LDA gives ordered AuGaS₁.₅Te₀.₅ (C2, monoclinic) an electron effective mass of 0.20 electron masses.

r²SCAN gives ordered CuBS₁.₅Se₀.₅ (P1, triclinic) an electron effective mass of 0.43 electron masses.

rVV10 gives C₄H₁₂Br₆O₄Ta₂ (P1̄, triclinic) (-3% biaxial strain in the (001) plane) (remark: doubtful) an electron effective mass of 4.74 electron masses.

r2SCAN+D3(BJ) gives C₂HCl₅ (Pnma, orthorhombic) (at 2 GPa) an electron effective mass of 2.13 electron masses.

GGA-PBEsol gives ordered AlP₀.₂Sb₀.₈ (I4̄, tetragonal) (at 3 GPa) (remark: doubtful) an electron effective mass of 0.31 electron masses.

GGA-PBEsol gives BaO₆PbTi₂ (Amm2, orthorhombic) an electron effective mass of 0.75 electron masses.

GGA-PBEsol predicts that Ag₃Br₆ClI₂ (C2/m, monoclinic) (remark: doubtful: the gap is so narrow that the bands may be inverted) has an electron effective mass of 0.23 electron masses.

LDA predicts that GeI₂ (P6₃mc, hexagonal) (on the lattice of GeAt2) has an electron effective mass of 0.29 electron masses.